Simulation summary

Q: What does RPBE give for TiAl (titanium aluminide) (space group #123) (L10 structure, in compression along [100], other stresses relaxed) (remark: not checked against measurements)?
A: The ideal compressive strength σc (first local maximum in true stress) is 9.74 GPa and the nominal compressive strain at the stress maximum is 14 %.